* Mg2TeSe [P3m1], F_Te defect, at the allowed chemical potentials that minimize its formation energy: r2SCAN+rVV10 with HSE06 band edges (remark: further charges may be stable) formation energy for EF in the middle of the band gap 0.68 eV
* Li2PdO2 [Immm], Pd on Li's site, in the growth that favours it most: r2SCAN with HSE06 band edges formation energy for EF in the middle of the band gap 1.54 eV
* double perovskite La2ZnPtO6, v_Pt defect, at the allowed chemical potentials that minimize its formation energy: r2SCAN with HSE06 band edges (remark: further charges may be stable) formation energy for EF in the middle of the band gap 2.06 eV
* trigonal Y2O2S, S_O defect, at the allowed chemical potentials that minimize its formation energy: r2SCAN with HSE06 band edges formation energy for EF in the middle of the band gap 1.72 eV
* AgAl3As2Te2 [P-4m2], F_Te defect, at the allowed chemical potentials that minimize its formation energy: r2SCAN+rVV10 with HSE06 band edges formation energy for EF in the middle of the band gap 1.49 eV
* Bi6HfO8(PO4)2 [C2], H_i defect, at the allowed chemical potentials that minimize its formation energy: r2SCAN with HSE06 band edges formation energy for EF in the middle of the band gap 0.42 eV
* Mg3WN4 [Pmn21], W_Mg defect, 4b lattice site, (x, y, z) = (0.25, 0.33, 0.5), growth limit where this defect forms most easily: r2SCAN with HSE06 band edges formation energy for EF in the middle of the band gap 4.08 eV
* CsHoCdTe3 [Cmcm], Ba_Cs defect, at the allowed chemical potentials that minimize its formation energy: r2SCAN+rVV10 with HSE06 band edges formation energy for EF in the middle of the band gap 0.68 eV